Simulation summary

crystal & space group & case & method & result \\
\hline
Al$_4$NiPt$_2$Ru & Cmmm & +2% biaxial strain parallel to (010) & DFT (r2SCAN) & lattice constant a 5.853 Å; lattice constant b 11.76 Å; lattice constant c 3.132 Å; density 10.13 g/cm³; mean distance to the nearest neighbour 2.564 Å; shortest distance from Ru to its first shell of neighbours 2.568 Å \\
FeIrScB$_2$ & I$\bar{4}$m2 & - & DFT (PBEsol) & volume 11.1 Å³/atom \\
C20H17N3O3 & P1 & - & rVV10 & theoretical smallest direct gap 2.769 eV \\
ordered Hg$_{0.5}$Mg$_{0.25}$Zn$_{0.25}$Se & Fmm2 & - & PET-MAD-S 1.6 (machine-learned potential) & volume 27.0 Å³/atom \\
Al$_6$ScCa & P4/mmm & +3% biaxial strain in (001), no Poisson relaxation & DFT (r2SCAN) & density of states within about 0.2 eV of the Fermi level 0.344 states/eV per atom; energy relative to the unstrained cell 18.61 meV/atom; mean in-plane stress, positive in tension 5.096 GPa \\
antiperovskite SnBa$_3$O & Pm$\bar{3}$m & +3% biaxial strain parallel to (001) & BLYP & energy relative to the unstrained cell 11.18 meV/atom; mean in-plane stress, positive in tension 1.708 GPa \\
Sn$_3$In$_3$Ni$_4$Sb$_2$ & R3m & - & hybrid DFT (HSE06) & theoretical band gap 0.00 eV \\
ordered Mg$_{0.25}$Cd$_{0.75}$Se & P2$_1$/m & - & DFT (LDA) & density of states within about 0.4 eV of the Fermi level 0.276 states/eV per atom \\